| Formula | Symmetry | Method | Remark | Formation energy [eV per atom] |
|---|---|---|---|---|
| LaTaN2O | Ima2 | SevenNet-0 (machine-learned potential) | doubtful | -2.0 |
| ZrPtPd2 | P4/mmm | DFT-LDA | - | -1.0 |
| In₂Ga₃Sb₃As₂ | R3m, rhombohedral | MACE-MPA-0 (machine-learned potential) | - | -0.2 |
| Cu₄HgO₅ | I4/m, tetragonal | MACE-MPA-0 (machine-learned potential) | - | -0.4 |
| HfZr₃Ga₂ | Fmm2, orthorhombic | MACE-MPA-0 (machine-learned potential) | - | -0.5 |
| CdZn₂STeSe | C2, monoclinic | PBEsol+D3 | doubtful: it includes the strain energy of another functional's geometry | -0.5 |
| NbTe₂Br₂ | P-1, triclinic | HSE06+D3(BJ) | - | -0.8 |
| Y₄Ti₄SiGe₃ | I4mm, tetragonal | DFT (PBEsol) | - | -0.8 |
| SrPbFeNbO₆ | F-43m, cubic | revTPSS | not the ground state | -2.1 |
| BiTaO₄ | I4₁/amd, tetragonal | LAK | doubtful: it includes the strain energy of another functional's geometry | -2.4 |
| Rh₂PtAl | P4/mmm, tetragonal | r2SCAN meta-GGA | - | -0.6 |
| In₂SeI₄ | I4/mmm, tetragonal | r2SCAN meta-GGA | - | -0.4 |
| BaRuZnGe₂ | I-4m2, tetragonal | DFT (PBEsol) | - | -0.3 |
| SrSnN₂O₈ | C2/m, monoclinic | r2SCAN+D3(BJ)-ATM | - | -0.9 |
| KTlInTaSe₄ | I222, orthorhombic | DFT-LDA | - | -0.7 |
| AsSe₃S₂F | P1, triclinic | BEEF-vdW | doubtful: it relaxed to a cell whose proportions differ from the given one's by over 8% | -0.4 |
| ZrNiSi4 | R-3m | DFT-LDA | - | -0.5 |
| C₅Bi₄ | R3c, rhombohedral | rVV10 | - | 1.4 |
| Cd₂YPO₆ | R-3, rhombohedral | vdW-DF-cx | - | -2.3 |
| Sr₂RuGa | R3m, rhombohedral | GAM | - | 0.1 |
| Au₄CuSi | Cmmm, orthorhombic | r2SCAN meta-GGA | - | 0.1 |
| Ta₂NbMn₃Co₃Ga₃ | Imm2, orthorhombic | HSE06 hybrid DFT | - | 0.1 |
| Au₂CuSiTe₄ | I-4, tetragonal | PET-OMat-S (machine-learned potential) | - | -0.1 |
| Y₃RuAl₃Sn₂ | P-62m, hexagonal | DFT (PBEsol) | - | -0.7 |